Simulation summary

DFT-r2SCAN predicts that La3Pd4Si2 [C2/m] has a Vzz at the Si nucleus of 0.96 ×10²¹ V/m² and a quadrupole asymmetry parameter for silicon of 0.35. r²SCAN + SOC predicts that Mn2Ac3NaO9 [P-3m1, trigonal] has a magnetic anisotropy energy density of -0.047 MJ/m³ and a magnetocrystalline energy of -0.027 meV per magnetic atom. r²SCAN+rVV10 gives InNaRbCl3 [P21/m, monoclinic] a m*_DOS (electrons) of 1.4 m_e, an effective density of states in the conduction band at 300 K of 4.1e+19 cm^-3, a spacing of the two lowest CBs of 0.31 eV, an effective mass of holes of 15 m_e, a mdh* of 15 m_e and a valence band effective density of states Nv at 300 K of 1.5e+21 cm^-3. DFT-r2SCAN predicts that CuTl2AsCl6 [Fm-3m, cubic] has a calculated min. direct gap (incl. SOC) of 1.78 eV. r²SCAN+rVV10 gives BiGa4As3 [P-43m, cubic] a shear modulus G of 39.3 GPa, a Young's modulus of elasticity of 98.0 GPa, a Poisson's ratio (μ) of 0.25, a mass per unit volume of 6.02 g/cm³, a bulk modulus of 64.3 GPa and an AU of 0.42. DFT-r2SCAN predicts that CuInZrSe2S [Cmcm] has a number of 4p electrons per selenium atom in filled states of 4.6, a centre of gravity of the occupied Se 4p states with respect to the top of the valence band of -3.21 eV, a number of 3p electrons per sulfur atom in filled states of 4.7 and a centre of gravity of the occupied S 3p states with respect to the top of the valence band of -4.12 eV. r²SCAN+U predicts that Cr4O3F9 [P1] has a B/G of 0.93, a P-wave velocity VP of 5.64 km/s, a transverse speed of sound of 3.75 km/s, a mean acoustic wave velocity of 4.10 km/s, a Debye temperature TD of 544 K and a minimum lattice contribution to the thermal conductivity of 1.5 W/mK. DFT-r2SCAN gives Zn6SrBa2 [P6/mmm, hexagonal] a 11 component of the elastic stiffness tensor in Voigt notation of 57.8 GPa, a 12 component of the elastic stiffness tensor in Voigt notation of 29.8 GPa, a 13 component of the elastic stiffness tensor in Voigt notation of 24.7 GPa, a 33 component of the elastic stiffness tensor in Voigt notation of 38.8 GPa and a 44 component of the elastic stiffness tensor in Voigt notation of 10.4 GPa.